Computed values

The band of the bend of OH bonded to Si (mixed with the motion of the slab's own bonds; Si-O stretch of OH bonded to Si; the higher in wavenumber of 2 such; 3 modes per cell) at the reacting site before the step O-H* + HfBr4 → O-HfBr3* + HBr on α-cristobalite SiO2(101) surface with 4.9 single silanol groups per nm² (1.6 nm² cell) was studied in r²SCAN+rVV10, where its share of the named motion in the band equals 58 %.